compound, method, remark, result
Mg adatom on freestanding O-doped divacancy graphene with 4 O atoms substituted at the vacancy edge, rev-vdW-DF2 on r2SCAN+rVV10 geometries, not checked against measurements; the top is a crossing of two electronic states; may not be converged; leaving the opening costs more, "permeation barrier across the sheet, referenced to the landing site 0.16 eV"
one Al atom on free-standing monolayer 1H-WSe2 with a vacancy of one W and three of its Se neighbours (cut from the upper face), RPBE on r2SCAN+rVV10 geometries, "not checked against measurements; a trap on the path costs more to leave; from below, a trap on the path costs more to leave; leaving the opening costs more", "activation energy for passing through the sheet from above, starting from the landing site 0.10 eV; bottom-to-top penetration barrier (E_b) from the as-landed adsorbed state 0.98 eV"
one Re atom on unsupported perfect graphene, rev-vdW-DF2 on r2SCAN+rVV10 geometries, not checked against measurements; assumes that the spin changes freely, "permeation barrier across the sheet, referenced to the landing site 5.16 eV"
single Ti atom on freestanding pristine monolayer GaSe, r2SCAN+rVV10, "not checked against measurements; a trap on the path costs more to leave; the highest hop lies on one face, not in the crossing", "permeation barrier across the sheet, referenced to the landing site 0.02 eV"
"one B atom on ML h-BN (freestanding, no defects)", rev-vdW-DF2 on r2SCAN+rVV10 geometries, "r2SCAN+rVV10 missed the one such barrier measured; bonds of the sheet break open; the atom probably desorbs more easily than it passes; changing places with one of the sheet's atoms may be far easier; partly strain, at r2SCAN+rVV10's lattice constant", activation energy for crossing the sheet from the site where it lands 1.73 eV
single Nb atom on free-standing graphene with a six-atom vacancy (one ring removed) whose 6 edge atoms are each terminated by one F, rev-vdW-DF2 on r2SCAN+rVV10 geometries, not checked against measurements; a trap on the path costs more to leave, "permeation barrier across the sheet, referenced to the landing site 0.40 eV"
single W atom on freestanding graphene with a divacancy whose 4 edge carbons each bind a single H, rev-vdW-DF2 on r2SCAN+rVV10 geometries, not checked against measurements; a trap on the path costs more to leave; assumes that the spin changes freely, "permeation barrier across the sheet, referenced to the landing site 0.68 eV"
Sn single atom on free-standing 1L h-BN with a four-atom vacancy cluster (one N plus three neighbours) whose 6 rim atoms are substituted by O, HSE06+rVV10 on r2SCAN+rVV10 geometries, not checked against measurements; assumes that the spin changes freely, "permeation barrier across the sheet, referenced to the landing site 1.24 eV"
one Mn atom on free-standing pristine monolayer 1H-NbS2, RPBE on rev-vdW-DF2 geometries, not checked against measurements; assumes that the spin changes freely, "permeation barrier across the sheet, referenced to the landing site 3.25 eV"
single Bi adatom on a free-standing pristine 1H-WSe₂ monolayer, HSE06+rVV10 on r2SCAN+rVV10 geometries, not checked against measurements; assumes that the spin changes freely, "permeation barrier across the sheet, referenced to the landing site 6.24 eV"
Sc adatom on free-standing graphene with a hexavacancy (one six-membered ring missing) whose 6 rim atoms are replaced by N, r2SCAN+rVV10, "not checked against measurements; the atom falls into the opening, which then holds it; leaving the opening costs more", "permeation barrier across the sheet, referenced to the landing site 0.00 eV"
one Ca atom on free-standing pristine monolayer 1H-NbS2, rev-vdW-DF2, not checked against measurements, "permeation barrier across the sheet, referenced to the landing site 4.92 eV"
"one Cu atom on free-standing pristine monolayer h-BN, at 4% biaxial tension", rev-vdW-DF2 on r2SCAN+rVV10 geometries, not checked against measurements, "permeation barrier across the sheet, referenced to the landing site 5.41 eV"
"one Mo adatom on freestanding monolayer h-BN with a single V_B, in-plane lattice expanded by 4% biaxially", RPBE on r2SCAN+rVV10 geometries, not checked against measurements; leaving the opening costs more, "permeation barrier across the sheet, referenced to the landing site 1.21 eV"
single V atom on suspended h-BN monolayer with a tetravacancy centred on one N whose 6 edge atoms are each terminated by one H, rev-vdW-DF2 on r2SCAN+rVV10 geometries, not checked against measurements, "permeation barrier across the sheet, referenced to the landing site 0.90 eV"
lone tantalum adatom on suspended monolayer 1H-MoS₂ with one Mo vacancy and its entire first S coordination shell of six atoms also vacant, RPBE on r2SCAN+rVV10 geometries, not checked against measurements; the empty opening is metastable; leaving the opening costs more, "permeation barrier across the sheet, referenced to the landing site 1.02 eV"